Calculated properties

HSE06 run on monoclinic Ga2O3, lithium–nitrogen complex (LiGa–NO), charge +2, spin 1/2, on the Ga site with 4 O at a mean 1.84 Å and the O site with 3 Ga at a mean 1.87 Å, about C1 symmetry, nucleus: N with 2 O at 1.33 to 1.34 Å, 1 Ga at 2.06 Å and 1 Li at 2.15 Å, part of the defect and with the most spin finished: ¹⁴N HFC principal value A_ii (lowest in magnitude) = 9.50 MHz, ¹⁴N principal hyperfine coupling constant (middle by magnitude) = 9.79 MHz, largest-magnitude principal component of the nitrogen-14 hyperfine interaction = 114 MHz, core-polarization correction to the ¹⁴N Fermi-contact hyperfine coupling = -34.2 MHz
CCSD(T)//ωB97X-D3(BJ) run on gas-phase dissociative electron attachment e⁻ + Hnacnac → CH3NHCCHC(CH3)NCH3 + CH3⁻, parent molecule: N,N'-dimethyl-2,4-pentanediimine (enamine) (remark: not checked against measurements) finished: thermochemical reaction threshold ΔE(0 K) = 4.22 eV
PBEsol run on Al_Sc substitutional defect at the Al3Sc(111)/Ru(0001) coincidence-lattice interface, 1 antisite per 0.87 nm², 3:13 surface-cell coincidence, twist 16.1°, Ru strain 2.7% and 2.7% (remark: the same calculation in r2SCAN missed its lab check; an idealized interface, with no sites tried inside the Ru; the conductor would break within itself first) finished: Rice–Wang change in ideal work of separation per antisite atom, antisite on the Ru fracture surface (negative if embrittling) = 0.58 eV
optB88-vdW//rev-vdW-DF2 run on elementary step HCHO* → HCO* + H* on CH2CHCH2-covered Ru(0001) with 2.9 preadsorbed CH2CHCH2 per nm², A = 1.02 nm² (remark: not checked against measurements; an adsorbed state may be short-lived) finished: reaction energy for separately adsorbed reactants and products = -0.34 eV
rev-vdW-DF2 run on diffusion of cobalt in bulk copper (remark: the same calculation in r2SCAN missed its lab check) finished: sum of migration energy and any defect formation energy = 2.10 eV
HSE06 ΔSCF on r2SCAN+rVV10 geometries run on hydroxyl-covered (0001) face of alpha-Al2O3 bearing 15.3 bridged OH groups per square nanometre, C atom (bonded to 2 H, O and C; C-O 1.41 Å, C-C 1.52 Å; one of 3 alike) of intact adsorbed Ti(OEt)4, coverage = 0.73/nm2 (remark: its lab check passed, but had no case like this) finished: C 1s core-level binding energy (CLBE, from the surface's pre-adsorption vacuum level, aligned to one measured peak) = 291.11 eV
r²SCAN run on HfO2 (Pca21), N on O's site next to interstitial H, charge +2, at a 3-fold site of O, C1 symmetry, local vibrational mode: the 3rd highest of 4, a bend or wag of H across its bond to N finished: fraction of the mode's kinetic energy localized on the defect's H atom = 0.72, fraction of the mode's kinetic energy localized on the defect's N atom = 0.22, normalized kinetic energy distribution (KED) weight in the mode for a neighboring O atom 1.50 Å away from the defect's N = 0.03
HSE06 at r2SCAN's lattice run on hexagonal La2O3 (P-3m1), aluminum–silicon complex (AlLa–SiLa), C1-symmetric defect with net charge -1 (remark: the structure may be metastable in r2SCAN) finished: mean Si–O distance (defect Si to 2 O neighbours) = 1.711 angstrom, mean Al–O distance (defect Al to 4 O neighbours) = 1.793 angstrom
r2SCAN-D4/SMD//B3LYP-D4 run on aqueous oxidation of the Si-As bond of SiF3-AsH2 (a cluster model of arsenic-doped silicon) by HO2⁻, 3 more waters included explicitly, 1 mol dm⁻³ etchant, oxidation proceeds stepwise (remark: this method missed its lab check; no saddle was found, so a constrained structure stands in for it; in ωB97M-V/SMD it lies below a neighboring minimum, so is no barrier from that side) finished: relative Gibbs energy of TS1 (Si-O formation, 25 °C, separated reactants taken as zero) = 21.3 kJ mol⁻¹
PBEsol ΔSCF on r2SCAN geometries run on HfZrO4 (Pc), C on O's site next to Sr on Hf's site, polar orthorhombic phase, Hf and Zr in alternate (001) planes, charge -2, on the O site with 2 Hf at 2.12 to 2.24 Å and 2 Zr at 2.15 to 2.26 Å, atom: Hf with 6 O at 2.03 to 2.27 Å and 1 C at 2.11 Å, 2.1 Å from the defect (remark: such values missed their lab check, which had only other elements; the frozen core may make Hf's shifts 10 to 20% too large) finished: binding-energy shift of the Hf 4f photoemission peak from its position in the defect-free material = -1.12 eV
PBEsol ΔSCF on r2SCAN+rVV10 geometries run on clean Ta(110), C atom (bonded to 2 H, C and S) of intact adsorbed EtSH, coverage = 0.81/nm2 (remark: its lab check passed, but had no case like this; at best metastable, as a reacted form is lower) finished: C 1s binding energy (referenced to the Fermi level, calibrated to one measured line) = 284.92 eV
HSE06 run on interstitial H near the interface of Si3N4 with GaN of either polarity, z = 2.7 Å into the a-Si3N4 from interface 1, GaN Ga face (0001) against amorphous Si3N4, coordination 1 N (q = +2) and 1 Si (q = -1) (remark: one site in one model; a metastable level; the H stays a proton, with its electrons on the stack's own atoms; its depth differs with its charge; this method missed its lab check) finished: energy of the 0/-1 transition level relative to the valence-band edge of GaN = 2.59 eV, (0/-1) charge transition level below the CBM of GaN = 0.62 eV, E_t − E_v (0/-1), a-Si3N4 = 2.14 eV, trap level (0/-1) below E_C of a-Si3N4 = 2.31 eV
rev-vdW-DF2 run on SiF2I2 on Co/Si-terminated CoSi2(110) finished: ZPE change on adsorption = 0.01 eV, net charge of the adsorbed species by Bader analysis = 0.11 e, work-function difference between the surface with and without the adsorbate, one adsorbate per 1.21 nm² = -0.45 eV, largest harmonic frequency of the adsorbed species = 918 cm⁻¹
HSE06 run on near-interfacial V_O in an amorphous HfO2/Al2O3 bilayer, both layers amorphous, depth 1.9 Å in a-HfO2 from interface 1, site with 3 Hf bonds, Fermi level at the a-HfO2 valence-band maximum, referenced to O2 molecules (remark: one site in one model; not checked against measurements) finished: formation energy (q = +1) = 2.55 eV, formation energy (q = 0) = 6.49 eV, formation energy (q = -1) = 10.94 eV, formation energy (q = -2) = 15.40 eV
transition-state theory on r2SCAN+rVV10 run on single Co atom adsorbed at a close-packed step of Ag(100) (remark: this method missed its lab check on barriers; the prefactor is assumed, and may be tenfold off) finished: frequency per pathway of exchange descent at the step edge at 25 °C = 1.3e+07 s⁻¹, frequency per pathway of exchange descent at the step edge at 100 °C = 1.6e+08 s⁻¹, frequency per pathway of exchange descent at the step edge at 250 °C = 2.8e+09 s⁻¹, frequency per pathway of exchange descent at the step edge at 400 °C = 1.4e+10 s⁻¹
LDA run on α-In2Se3-type AlGaTe3 monolayer ordered Te-Al-Te-Ga-Te upward, relaxed from a polar start, tetrahedral metal below and octahedral metal above (remark: not checked against measurements; rough, as the gap is nearly or fully closed; the polar form is unstable; another form is lower than the polar one) finished: vertical centre-to-centre distance between the highest and lowest atoms = 6.87 angstrom, height of the central anion above the average metal height = 0.413 angstrom, out-of-plane 2D polarisation (positive upwards) = -8.02 pC/m, electrostatic potential difference (top vacuum minus bottom vacuum) = -0.906 V
RPBE run on SnO2 (P4_2/mnm), rutile structure, uniaxial tensile stress along [100] (remark: not checked against measurements; in r2SCAN an instability sets in before the peak) finished: nominal tensile strain at the stress maximum = 25 %
HSE06 run on a Si vacancy near the interface of HfO2 on Si(001), 3.0 Å into the Si from interface 2, the lower (001) face of Si against HfO2, at a site bonded to 4 Si, Fermi level at the VBM of Si, against Si (remark: one site in one model; not checked against measurements) finished: formation energy (q = -1) = 4.44 eV, formation energy (q = -2) = 5.70 eV
HISS run on Ga on Si's site near the interface of Si3N4 on the polar faces of Al0.25Ga0.75N, 5.0 Å into the amorphous Si3N4 from interface 2, the N face, (000-1), of Al0.25Ga0.75N against Si3N4, at a site bonded to 4 N (remark: one site in one model; the same calculation in HSE06 missed its lab check) finished: energy of the 0/-1 transition level relative to the valence-band edge of Al0.25Ga0.75N = 2.72 eV
harmonic transition-state theory on optB88-vdW//rev-vdW-DF2 run on surface reaction Al(CH3CH(CH2)CH3)(C5H4C2H5)(ad) → Al(C5H4C2H5)(ad) + CH3CH(CH2)CH3(ad) on Al/Ru-terminated RuAl (110) (remark: the same calculation in rev-vdW-DF2 missed its lab check on barriers; an adsorbate's ring lies on the surface, and has nearly left its metal) finished: log10 of the rate constant of the forward reaction in s⁻¹ at 200 °C = 5.8, log10 of the rate constant of the forward reaction in s⁻¹ at 300 °C = 6.9, log10 of the rate constant of the forward reaction in s⁻¹ at 400 °C = 7.7
TASK on r2SCAN geometries run on GaN (P63mc) with Cl on 2.78% of the N sites (1.2×10²¹ cm⁻³), periodic array of neutral dopants, at the undoped r2SCAN lattice, no spin-orbit coupling (remark: the same calculation in HSE06 missed its lab check) finished: rigid-band optical mass m*_opt along c of the undoped crystal at matched electron density = 0.529 m_0, optical effective mass perpendicular to the c axis (undoped host, rigid bands, same electron concentration) = 0.599 m_0
PBEsol ΔSCF on r2SCAN+rVV10 geometries run on Cl/Si(100)-(2×1) (1 ML, one Cl per dimer atom), N atom (in C6H18AlN3; bonded to 2 C and Al; one of 2 alike) of reacted Al(NMe2)3 (turned into C6H18AlClN3 (with Cl from the slab, on Si)), coverage = 0.85/nm2 (remark: not checked against measurements; other products may be lower) finished: N 1s XPS chemical shift from N bound to 2 C and one Al in gas-phase Al[N(CH3)2]3 = -1.13 eV
PBEsol on rescaled r2SCAN geometries run on ZrB2 (P6/mmm), V_B–C complex (remark: not checked against measurements) finished: log10 of the vacancy concentration per host atom required to trap 50% of the C at 100 °C = -85.6, log10 of the vacancy concentration per host atom required to trap 50% of the C at 400 °C = -47.5, log10 of the vacancy concentration per host atom required to trap 50% of the C at 800 °C = -29.9
r2SCAN on r2SCAN+rVV10 geometries run on hydroxylated wurtzite ZnO(10-10), with 3.0 terminal OH, 3.0 bridging OH and 3.0 H2O per nm², C atom (in C2H3O2; bonded to 3 H and C) of reacted acetic acid (split into C2H3O2 (on Zn) and H (on O)), coverage 0.75 per nm² (remark: other products may be lower) finished: Q_Bader of C (ground state) = 0.00 e, Bader atomic charge q(C) in the core-hole final state, hole charge counted = -1.10 e, change in adsorbate Bader electron population from the ground state to the core-hole state (overestimates electron transfer) = 0.13